{"formula": "NiGaF6", "sg": "R-3", "case": "spins alternating (10-10) planes", "xc": "HSE06", "remark": "doubtful: the cells may be in different spin or electronic states, so their differences needn't come from the stated change", "computed band gap [eV]": 2.85}
{"formula": "Sr4Zn", "sg": "I4/mmm", "xc": "BEEF-vdW", "computed band gap [eV]": 0.00}
{"formula": "C10H3Br2Cl2IN2", "sg": "P1", "xc": "HSE06+D3", "computed band gap [eV]": 4.22}
{"formula": "Ta3NbW2Ru2", "sg": "Pmm2", "xc": "optB88-vdW", "computed band gap [eV]": 0.00}
{"formula": "F6KSb", "sg": "Fm-3m", "xc": "WC", "computed band gap [eV]": 5.30}
{"formula": "ClI3Mo", "sg": "P63mc", "case": "in the unit cell of HfClI3", "xc": "HSE06+D3", "computed band gap [eV]": 2.03}
{"formula": "Ir5Pt", "sg": "P4/mmm", "xc": "GAM", "computed band gap [eV]": 0.00}
{"formula": "Li3RbS2", "sg": "C2/m", "case": "under biaxial strain of +1.5% in the (100) plane", "xc": "TASK", "computed band gap [eV]": 5.45}
{"formula": "HfTi2Se6", "sg": "C2/m", "case": "-1.6% biaxial strain in the (001) plane", "xc": "v2-sregTM", "computed band gap [eV]": 0.00}
{"formula": "CrP2Se6", "sg": "R3", "case": "(0001) in-plane biaxial strain of +3%, no out-of-plane cell relaxation", "xc": "rev-vdW-DF2", "computed band gap [eV]": 0.00}
{"formula": "Be2S7Zn5", "sg": "R3m", "case": "(0001) in-plane biaxial strain of +3%, no out-of-plane cell relaxation", "xc": "HSE06", "computed band gap [eV]": 3.49}
{"formula": "Ag3As2Na3", "sg": "R-3m", "case": "in the unit cell of Na3Ag3Sb2", "xc": "Hartree-Fock", "computed band gap [eV]": 5.90}